{"compound": "Ca4AuBi2", "space_group": "R-3m", "method": "r2SCAN+rVV10", "D(EF) with spin-orbit interaction [per eV per atom]": 0.61}
{"compound": "tetragonal In3Ti4W", "space_group": "P4/mmm", "method": "r²SCAN", "D(EF) with spin-orbit interaction [per eV per atom]": 0.64}